{"compound": "tetragonal ScZr₂Al", "space_group": "P4/mmm", "system": "Nᵢ⁰ center, 32-atom cell", "method": "GGA-PBEsol", "density of states within about 0.4 eV of the Fermi level [states/eV per atom]": 0.888}
{"compound": "monoclinic Pd₅PtGe₈", "space_group": "P2/m", "method": "MACE-MPA-0 (machine-learned potential)", "formation energy [eV/atom]": -0.31}
{"compound": "Rb2MgCl2Br2", "space_group": "I4/mmm", "system": "neutral Br vacancy, 35-atom cell", "method": "GGA-PBEsol", "net spin moment of the cell [μB]": 0.999, "largest spin moment on one atom [μB]": 0.064}
{"compound": "tetragonal Mg₃YPd₄", "space_group": "P4/mmm", "system": "V_Pd⁰ center, 32-atom cell, from the pure elements", "method": "GGA-PBEsol", "formation energy [eV]": 1.60}
{"compound": "tetragonal BaPd₂Ag₄", "space_group": "I4/mmm", "system": "(100)-oriented surface, 3.5 Å film", "method": "GGA-PBEsol", "computed band gap [eV]": 0.00}
{"compound": "tetragonal Ba₂CaAu", "space_group": "P4mm", "system": "Zr_Ba center (9-fold site), 1 in 16", "method": "r²SCAN", "density of states within about 0.4 eV of the Fermi level [states/eV per atom]": 0.979}
{"compound": "Sr2MnPt7P3", "space_group": "F222", "system": "S substituting for P (4-fold site), 1 in 6", "method": "r²SCAN+rVV10", "density of states within about 0.4 eV of the Fermi level [states/eV per atom]": 0.305, "spin polarisation near the Fermi level [%]": 11.98, "net spin moment of the cell [μB]": 9.817, "largest spin moment on one atom [μB]": 4.376}
{"compound": "hexagonal CoAl₃", "space_group": "P6₃/mmc", "method": "PET-OMat-S (machine-learned potential)", "bulk modulus [GPa]": 124}
{"compound": "MgCd2ZnSe4", "space_group": "P3m1", "system": "(11-20) surface, 6.3 Å film", "method": "HSE", "surface energy [J/m2]": 0.33}
{"compound": "trigonal La₃BiSe₂", "space_group": "P3̄m1", "system": "(101̄0)-oriented surface, 11.4 Å film", "method": "SCAN+rVV10", "remark": "doubtful: it includes the strain energy of another functional's geometry", "surface energy [J/m2]": 1.10}
{"compound": "HfSiC2", "space_group": "Pmc21", "system": "neutral Si vacancy, 32-atom cell", "method": "r²SCAN", "computed widest gap near the Fermi level [eV]": 0.543, "computed gap between filled and empty levels [eV]": 0.543}
{"compound": "L21 TbPd₂Sn", "system": "(110)-oriented surface, 9.5 Å film", "method": "HSE", "remark": "doubtful", "density of states within about 0.2 eV of the Fermi level [states/eV per atom]": 0.410}